## Zr4PdZn in Cmmm
SevenNet-l3i5 (machine-learned potential) results
shear modulus (VRH average): 24.38 GPa
E_VRH: 67.81 GPa
ν_VRH: 0.391
aggregate compressional wave velocity VP: 4.330 km/s
speed of sound (shear waves, polycrystal): 1.835 km/s
Debye temperature from elastic constants: 225.6 K

## CuAg2Pd in I4/mmm, #139
PET-MAD-S 1.6 (machine-learned potential) results
shear modulus (VRH average): 48.81 GPa
E_VRH: 128.5 GPa
C11: 150.9 GPa
C12: 100.7 GPa
C13: 98.68 GPa
C33: 155.0 GPa

## Zn2OCl2 in P-3m1
rVV10 results
shear modulus (VRH average): 9.20 GPa
E_VRH: 25.84 GPa
C11: 94.52 GPa
C12: 76.20 GPa
C13: 17.37 GPa

## Mg4CuTl in I422, #97
PET-OMat-S (machine-learned potential) results
shear modulus (VRH average): 10.35 GPa
E_VRH: 28.89 GPa
C11: 53.54 GPa
C12: 46.34 GPa
C13: 33.78 GPa
C33: 78.64 GPa

## IrRh5Co4 in Cmmm, #65
r2SCAN results
remark: not the ground state; doubtful
shear modulus (VRH average): 101.1 GPa
E_VRH: 263.1 GPa
highest Γ-point phonon frequency of the simulation cell: 241.8 cm^-1
ΔE_mix vs. I4/mmm Rh3Co2 and I4/mmm Ir3Co2: 8.599 meV atom⁻¹
ν_VRH: 0.301
aggregate compressional wave velocity VP: 5.434 km/s

## Na2SrAsF in P4/mmm, #123
PET-MAD-S 1.6 (machine-learned potential) results
shear modulus (VRH average): 33.50 GPa
E_VRH: 79.76 GPa
C11: 101.3 GPa
C12: 18.68 GPa
C13: 16.22 GPa
C33: 83.78 GPa

## CdV2O6 in Amm2, #38
PBEsol results
shear modulus (VRH average): 10.93 GPa
E_VRH: 30.91 GPa
ν_VRH: 0.414
aggregate compressional wave velocity VP: 4.714 km/s
speed of sound (shear waves, polycrystal): 1.803 km/s

## VRuAs in F-43m
PET-OMAD-S (machine-learned potential) results
shear modulus (VRH average): 50.71 GPa
E_VRH: 139.2 GPa
C11: 236.6 GPa
C12: 153.6 GPa
C44: 57.97 GPa
ν_VRH: 0.372